DFT results

With LAK ΔSCF on r2SCAN geometries, we obtain for a Hf atom (bonded to 5 O at 1.97 to 2.29 Å and 1 N at 2.75 Å; bonded to the added N; 2.7 Å into the monoclinic HfO2(001) from the electrode's outer plane) at interstitial N (0.4 Å outside the electrode's outer plane) in a stack of metal-insulator-metal stack (monoclinic HfO₂(001), Ti₃AlC(001) electrodes) (remark: atoms' shifts narrowly missed their lab check; one small model of the interface; the stack's own moments are left out; a final state screened by an electron from the metal, up to 1 eV under the poorly screened one; the oxide's binding energies are probably too high) an offset of the solid's Fermi-referenced Hf 4f binding energy from the vacuum-referenced Hf 4f ionization energy of gaseous HfF₄ of -8.75 eV.
With optB88-vdW//rev-vdW-DF2, we obtain for the loss of one O atom from adsorbed CH₃CO to the Rh(211) surface, leaving CH₃C* and O* (remark: the same calculation in rev-vdW-DF2 missed its lab check) an activation energy (E_a) relative to the adsorbed reactant state of 1.01 eV.
Calculations on the reaction O-H* + Hf(NMe2)4 → O-Hf(NMe2)3* + HNMe2 (Hf(NMe2)4 = tetrakis(dimethylamido)hafnium) at a full inhibitor layer of butylamine (bound by BuNH2 + OH* → C4H10N* + H2O; 4.2 per nm²), less one molecule per cell, on amorphous HfO2 with 6.7 OH per nm² (1.19 nm² cell) with ωB97M-V//r2SCAN+rVV10 (remark: not checked against measurements; one patch of a glass that a learned potential made; the separated products may be too high) yield a reaction energy from the separated reactants to the separated products of -1.23 eV.
Calculations on the reaction OH* + EtOH → OEt* + H2O (EtOH = ethanol) on amorphous Ta₂O₅ surface bearing 4.7 OH groups per nm² (1.27 nm² cell, gas at 10 Pa) with transition-state theory on optB88-vdW//r2SCAN+rVV10 (remark: r2SCAN+rVV10 missed its lab check on sticking probabilities; one patch of a glass that a learned potential made; the slab has a lower form) yield an E_a(from adsorbed state, 250 °C) in the Arrhenius rate law of 0.61 eV, a log10 of the first-order rate constant for reaction of the adsorbed species, in s⁻¹, at 250 °C of 6.6, a log10 of the reverse rate constant in s⁻¹ at 250 °C of 8.7 and a log10 of the reaction probability per surface collision at 250 °C of -0.2.
With rev-vdW-DF2, we obtain for (benzene)(1,3-cyclohexadiene)ruthenium adsorbed on bare θ-TaN(0001), ending in Ta (coverage 1.12 per nm², intact) (remark: the same calculation in r2SCAN+rVV10 missed its lab check; partly dissociated, with a bond stretched by over 18%; the surface is metastable, as it has a lower form) an adsorbate binding energy E_b (more negative = stronger binding) of -4.89 eV.
With GGA-PBEsol, we obtain for C11b MoSi₂ (103)[010] symmetric tilt grain boundary containing interstitial B (one solute atom per 0.99 nm²) (remark: not checked against measurements) a Rice-Wang change in work of separation per solute atom, solute at its most stable site on either fracture surface (negative if embrittling) of -1.50 eV.
With r2SCAN+rVV10, we obtain for polar orthorhombic (Pca2_1) HfO₂, Sn on 3.12% of cation sites, uncompensated O vacancies on 3.12% of O sites (stress-free, one quasi-random Hf31SnO62 cell, uniform polarization reversal with oxygen crossing the cation planes, through Pbcm) a V‡ per cation site of 32.37 Å3 and a calculated band-gap energy (at the transition state) of 1.88 eV.
Calculations on the gas-phase reaction Al(iPr-amd)Cl2 → Al(CH3)Cl2 + CH3CH(CH3)NC(CH3)NCHCH3 (iPr-amd: N,N'-diisopropylacetamidinate) with r2SCAN+rVV10//PBE0-D3(BJ) (remark: the same calculation in ωB97M-V missed its lab check on main-group barriers; the saddle lies below the separated products; a bond opens before this saddle, over an unknown barrier) yield an activation enthalpy at 298 K (one step) of 235.6 kJ/mol.
Calculations on wurtzite Zn0.67Mg0.33O with Hf on 2.08% of the cation sites and compensating vacancies on 2.08% of the cation sites (stress-free, one quasi-random Zn30Mg16HfO48 cell) with GGA-PBEsol (remark: not checked against measurements) yield a stiffened longitudinal acoustic velocity along c of 5.99 km s⁻¹.
With r2SCAN+rVV10, we obtain for wurtzite Al0.67Sc0.33N with La on 8.33% of the cation sites ((0001) film at +1% biaxial strain, one quasi-random Al28Sc16La4N48 cell) a CN_eff(N) of 3.6 and an average length of bonds to N of 1.979 Å.
With r2SCAN+rVV10, we obtain for a freestanding (001)-oriented ZrO₂ thin film 8 cation layers thick, cut from the ferroelectric orthorhombic Pca2_1 phase (polar axis c, 1×2 cell, with 1 × (O²⁻ added on the positive face and O²⁻ taken off on the negative face) per 53 Å² cell) (remark: not checked against measurements; the k-mesh can miss a band edge) an electron affinity χ of the positively poled surface, referenced to the bulk conduction band minimum of 3.34 eV and a bulk-referenced electron affinity (negative polarization face) of 3.47 eV.
Calculations on amorphous InGaZnO₄ with 6.0 HBr nm⁻² adsorbed on the clean surface (1.16 nm² cell) with r2SCAN+rVV10 (remark: a rebuilt layer, which a real surface needn't reach; one patch of a glass that a learned potential made) yield a mean net atomic charge (Bader) before modification, surface In that gains 1 added Br neighbors of 1.84 e, a mean QTAIM (Bader) atomic charge of surface In in the modified surface, 1 added Br attached of 1.85 e, a d_bb(In–O), mean over intact back bonds, before modification, surface In bonded to 1 added Br of 2.086 Å and a mean bond distance from surface In carrying 1 added Br to its back-bonded O neighbours, intact bonds, after modification of 2.169 Å.